* a-InGaZnO₄ (cooling rate 270 K/ps), Ga atom (bonded to 4 O; 3.35 Å from the defect) at an O vacancy (charge +2; the missing O was bonded to 2 In, 1 Ga and 1 Zn; nearest metals In at 2.3 Å, Zn at 2.5 Å, In at 3.0 Å, Ga at 3.3 Å and Ga at 3.4 Å): LAK on r²SCAN geometries (remark: such values missed their lab check; a learned potential made the glass; includes a lasting rearrangement of the glass) quadrupole coupling C_Q of ⁷¹Ga 26.6 MHz
* amorphous Ga₂O₃, Ga atom (bonded to 5 O; 3.99 Å from the defect) at an O vacancy holding one H (charge -1; as H on metal; the missing O was bonded to 3 Ga; nearest metals Ga at 1.6 Å, Ga at 1.6 Å, Ga at 2.1 Å, Ga at 3.3 Å and Ga at 3.4 Å): HSE06 on r²SCAN geometries (remark: such values missed their lab check; a learned potential made the glass; metals trap two of the electrons, and in HSE06 such forms are almost never as stable as charge +1) quadrupole coupling C_Q of ⁷¹Ga 14.1 MHz